triclinic AgPH₂S₄ in P1, triclinic / r2SCAN / heat of formation: -0.21 eV atom⁻¹
Rb2NpPu2Se6 in C2/m / r²SCAN+rVV10 / volume magnetization μ0M: 0.41 T
orthorhombic La₃CuO (lanthanum copper oxide) in Pnma, orthorhombic / r2SCAN / modulus of elasticity in shear: 25.6 GPa / Young's modulus E: 67.6 GPa / negative ratio of transverse to axial strain: 0.32 / calculated density: 6.74 g/cc / bulk modulus under hydrostatic loading: 63.4 GPa / universal elastic anisotropy index: 0.13
AgNiF3 in Pnma / r²SCAN+U / electron effective mass mn* (density of states): 0.46 m₀ / 300 K effective density of conduction-band states NC: 7.9e+18 per cm³ / energy difference from the first conduction band to the next with the same spin: 1.61 eV / effective mass of holes: 22 m₀ / hole density-of-states effective mass: 15 m₀ / valence-band effective DOS at 300 K: 1.5e+21 per cm³
monoclinic Tl₂UGeSe₄ in P2/m, monoclinic / r²SCAN+rVV10 / heat of formation: -0.81 eV atom⁻¹
trigonal Ca₁₀V₆O₂₅ (calcium vanadium oxide) in P3̄, trigonal / r2SCAN / Vzz at the V nucleus: 3.72 ×10²¹ V/m² / V-site field-gradient asymmetry parameter: 0.35 / modulus of the vanadium nuclear quadrupole coupling e²Qq/h: 4.68 MHz / max. NQR freq. (V): 0.990 MHz
triclinic C₉H₁₀O₄ in P1̄, triclinic / r²SCAN+rVV10 / elastic tensor component C11: 40.2 GPa / elastic tensor component C12: 11.0 GPa / elastic tensor component C13: 14.2 GPa / elastic tensor component C22: 22.2 GPa / elastic tensor component C23: 10.5 GPa / elastic tensor component C33: 20.9 GPa
monoclinic Ba₂PaPuO₆ (barium protactinium plutonium oxide) in P2₁/c, monoclinic / r²SCAN+U / Vzz at the Ba nucleus: -8.32 ×10²¹ V/m² / Ba-site field-gradient asymmetry parameter: 0.19 / modulus of the barium nuclear quadrupole coupling e²Qq/h: 47.5 MHz / max. NQR freq. (Ba): 23.9 MHz